Simulation summary

[r²SCAN+rVV10] perovskite SrTiO3 with 4 Ca for Sr in 8 formula units, one quasi-random cell, (001) film clamped to the lattice of SrVO3, space group Pm, pseudocubic axes a ≤ b (remark: not checked against measurements; the perovskite cell's tilts and polarity may come from its cation order; for one orientation of the dopants; omits the quantum motion that keeps real SrTiO3 non-polar; includes local shifts around the defects): average polar shift of Ti in the a direction = 0.000 Å, mean polar off-centring of titanium along the b axis = 0.006 Å, mean Ti polar displacement ⟨u_c⟩ = 0.113 Å
[r²SCAN ΔSCF on r²SCAN+rVV10 geometries] CH3-terminated amorphous SiO2 (4.1 Si-CH3 nm⁻²), surface Si atom (bonded to 3 O, and to F of the adsorbate; 1.5 Å below the adsorbate-free surface's top heavy atom) beside reacted atomic F (bonded to the surface, from which CH3 came loose), θ = 0.69 nm⁻² (remark: its lab check passed, but had no case like this; one small patch, and a learned potential made the glass; other products may be lower): Si 2p3/2 core ionization energy (relative to the vacuum level of the surface with no adsorbate, calibrated using one experimental peak) = 108.52 eV, binding energy offset of the silicon 2p3/2 photoemission peak from the substrate's own peak = 0.43 eV, initial-state component of the Si 2p3/2 binding energy shift with respect to the substrate line = 0.11 eV, final-state relaxation term in BE(Si 2p3/2) − BE(substrate Si 2p3/2) = 0.32 eV
[harmonic transition-state theory on optB88-vdW//rev-vdW-DF2] the reaction MoH2Cp2* → MoH2(cyclo[CCHCHCHCH])(Cp)* + H* on Mo(110) precovered with 4.6 H per nm², 1.75 nm² cell (remark: the same calculation in rev-vdW-DF2 missed its lab check on clean surfaces' barriers; may be too fast, as any rise to the separated fragments isn't counted): log₁₀ of the forward rate constant k_f (s⁻¹) at 200 °C = 4.0, log₁₀ of the forward rate constant k_f (s⁻¹) at 300 °C = 5.6, log₁₀ of the forward rate constant k_f (s⁻¹) at 400 °C = 6.7, log10(reaction probability per collision from the gas) at 300 °C, site blocking by the layer ignored = 0.0
[PBE0-D3(BJ)//ωB97X-D3(BJ)] dissociative electron attachment to gas-phase RuCl4 yielding RuCl3⁻ + Cl (remark: not checked against measurements; a ground state's spin is unsure): 0 K thermochemical threshold energy = -1.15 eV
[DFT-PBEsol] (111) superlattice composed of the perovskites SrTiO3 and CaTiO3, cation planes per layer: 1 and 3 alternating, stress: 0, space group: P21, axes: pseudocubic, a ≤ b ≤ c (remark: not checked against measurements; functionals disagree on how polar it is; omits the quantum motion that keeps real SrTiO3 non-polar): average polar shift of Ti in the a direction = 0.000 Å, mean polar off-centring of titanium along the b axis = 0.035 Å, mean Ti polar displacement ⟨u_c⟩ = 0.035 Å
[rev-vdW-DF2//r²SCAN+rVV10] ZrCl4 on the bare (10-10) surface of wurtzite ZnO, molecular adsorbate, areal density 0.75 nm⁻² (remark: not checked against measurements): E_ads (negative for stable adsorption) = -3.54 eV
[DFT-r2SCAN] niobium(IV) carbide (Fm-3m), H interstitial defect (H_i), lowest-energy site, H coordinated by 1 C, relative to gas-phase H2 (remark: not checked against measurements; the defect's cell may have distorted, which slightly raises its energy): solution energy without ZPE correction = 1.90 eV, E_sol (with ZPE) = 2.05 eV
[DFT-r2SCAN] Σ33 (441)[1-10] symmetric tilt grain boundary in rock-salt MgO (remark: not checked against measurements): grain boundary formation energy = 2.248 J/m2, volume expansion per unit grain boundary area = 0.26 Å
[B3LYP-D4/C-PCM] the first intermediate in the aqueous cleavage of the Si-N bond of Si(NH2)3-N(SiH3)2 (a cluster model of silicon nitride) by water (helped by H3PO4), 3 further explicit waters, etchant at 1 mol/L, associative path; at this point: adduct: length of the Si–N bond to the leaving group = 1.757 Å, Si-O bond length (entering group) = 1.877 Å, angle between the newly formed bond and the leaving-group bond = 93 degrees
[r²SCAN + SOC + Boltzmann transport with a constant mean free path] theta-CuGa2 (P4/mmm), r2SCAN structure (remark: the same calculation in r2SCAN missed its lab check; a component's sign depends on the scattering that is assumed): low-field ordinary Hall constant at 295 K for a field applied along the a direction (positive if hole-like) = -0.483 ×10⁻¹⁰ m³/C, normal Hall coefficient at 295 K in a weak magnetic field parallel to c (negative for n-type conduction) = 0.607 ×10⁻¹⁰ m³/C, ordinary R_H at 295 K (low-field limit, directional average, negative if electron-like) = -0.120 ×10⁻¹⁰ m³/C
[LAK ΔSCF on r²SCAN geometries] monoclinic HfO2(010) between Mo(110) electrodes, Hf atom (bonded to 5 O at 2.00 to 2.46 Å and 1 Mo at 3.46 Å; 2.5 Å into the monoclinic HfO2(010) from the electrode's outer plane) in a stack (remark: atoms' shifts narrowly missed their lab check; one small model of the interface; a final state screened by an electron from the metal, up to 1 eV under the poorly screened one; the oxide's binding energies are probably too high): ΔBE (Hf 4f, Fermi-referenced solid minus vacuum-referenced HfF4 gas) = -9.32 eV
[r²SCAN+rVV10//rev-vdW-DF2] CH3N(CH3)CHO on the (111) surface of copper (remark: the same calculation in rev-vdW-DF2 missed its lab check): adsorption energy (negative values indicate binding) = -0.88 eV, reaction energy of formation from gaseous CH4, NH3, H2O and H2 = 3.09 eV
[r²SCAN+rVV10] gadolinium-doped tetragonal Hf0.5Zr0.5O2 (space group P42/nmc) with Gd on 12.5% of its cation sites and compensating vacancies on 3.12% of its O sites, stress-free, Hf14Zr14Gd4O62 SQS supercell, one configuration (remark: not checked against measurements; the tetragonal cell is distorted, and is tetragonal only on average; nearer to cubic than to tetragonal): polycrystalline bulk modulus in the Hill approximation = 217 GPa, arithmetic mean of the Voigt and Reuss shear moduli = 81 GPa
[scalar-relativistic Hartree-Fock] Ni–W pair (neutral atoms, isolated), zero of energy at infinitely separated atoms, lowest electronic state obtained (remark: not checked against measurements; lacks spin-orbit coupling, which matters here): energy relative to the separated atoms at R = 1.6 Å = 12.66 eV, energy relative to the separated atoms at R = 1.8 Å = 6.669 eV, energy relative to the separated atoms at R = 2 Å = 3.296 eV
[a collision-limit estimate on ωB97M-V//PBE0-D3(BJ)] gas-phase reaction BiH2(NHtBu) → BiH2 + NHtBu (remark: not checked against measurements): upper bound on log10(k∞/s⁻¹) at 200 °C = -1.8, upper bound on log10(k∞/s⁻¹) at 300 °C = 1.8, upper bound on log10(k∞/s⁻¹) at 400 °C = 4.3
[r²SCAN+rVV10] unsupported (101) nanosheet comprising 5 cationic layers of t-Hf0.5Zr0.5O2 (P42/nmc), orientation referred to a 3.6 Å × 3.6 Å × 5.2 Å cell, cation planes alternately Hf and Zr, 4 surface O replaced 1:1 with NH per 45 Å² on each face (remark: not checked against measurements; sensitive to the arrangement of H): cation interlayer distance d_1,2, counted from the higher-vacuum-level face = 2.910 Å, cation interlayer distance d_2,3, counted from the higher-vacuum-level face = 2.943 Å, cation interlayer distance d_3,4, counted from the higher-vacuum-level face = 2.979 Å, cation interlayer distance d_4,5, counted from the higher-vacuum-level face = 2.882 Å